Simulation summary

- Zr₃SrN₄ [R-3m, No. 166], (0001) facet: r²SCAN WF 3.1 eV
- Al₂ZnSe₂S₂ [C2, No. 5]: HSE ΔEf -1.1 eV atom⁻¹